DFT results

r2SCAN+U run on NiAu2F8 (space group P21/c) finished: mean Ni spin magnetic moment including the spin polarization it induces = 2 Bohr magnetons
r²SCAN run on Cs4RuO5 (space group C2) finished: mean Ru spin magnetic moment including the spin polarization it induces = 1.98 Bohr magnetons
r2SCAN+U run on La3CrTi3O12 (space group P1) finished: mean Cr spin magnetic moment including the spin polarization it induces = 3 Bohr magnetons
r²SCAN run on GaTiV3Se8 (space group R3m) finished: mean V spin magnetic moment including the spin polarization it induces = 2 Bohr magnetons
r2SCAN+U run on La5NiRe3O16 (space group P-1) finished: mean Ni spin magnetic moment including the spin polarization it induces = 2 Bohr magnetons
r²SCAN run on La2AlCrS6 (space group P21/c) finished: mean Cr spin magnetic moment including the spin polarization it induces = 3 Bohr magnetons
r2SCAN+U run on Ho2Cu(SO4)2(TeO3)2 (space group P-1) finished: mean Cu spin magnetic moment including the spin polarization it induces = 1 Bohr magnetons
r²SCAN run on KNaGdNbO5 (space group P4/nmm) finished: mean Gd spin magnetic moment including the spin polarization it induces = 7 Bohr magnetons